Computed values

subsurface interstitial C under the ferromagnetic Ni(111) surface (2.1 C atoms/nm², most stable site 2.15 to 4.3 Å deep) was studied in BEEF-vdW on rescaled rev-vdW-DF2 geometries (remark: the same calculation in rev-vdW-DF2 missed its lab check on pure metals), where its ΔE_abs of C vs. gas-phase CH4 − 2 H2 (negative = exothermic) equals 2.02 eV and its energy with respect to surface-adsorbed C equals -0.21 eV.
S in a subsurface interstitial site below the Si-terminated (021) surface of C49-TiSi2 (axes a < c < b, 1.2 S atoms/nm², most stable site up to 2.37 Å deep) was studied in rev-vdW-DF2 (remark: this method missed its lab check on pure metals; the real surface would probably be partly covered by its own adatoms; a host atom moved far off its site; metastable, as a structure with a displaced host atom lies over 1 eV lower), where its E_abs (S reference: H2S(g) − H2(g), exothermic if < 0) equals 2.50 eV and its energy with respect to surface-adsorbed S equals 4.50 eV.
an interstitial hydrogen impurity just beneath the (100) face of copper (energetically most favourable site 2.15–4.3 Å into the slab, at 1.7 H atoms per square nanometre) was studied in r2SCAN+rVV10 on rescaled rev-vdW-DF2 geometries, where its E_abs = E(host + H) − E(host) − ½ E(H2, gas) equals 0.40 eV.
subsurface interstitial H under the Mo/Si-terminated tetragonal MoSi2(110) surface (1.9 H/nm², most stable site at depth ≤ 2.15 Å) was studied in r2SCAN+rVV10 on rescaled rev-vdW-DF2 geometries (remark: the same calculation in rev-vdW-DF2 missed its lab check on pure metals), where its E_abs = E(host + H) − E(host) − ½ E(H2, gas) equals 0.88 eV and its energy with respect to surface-adsorbed H equals 1.18 eV.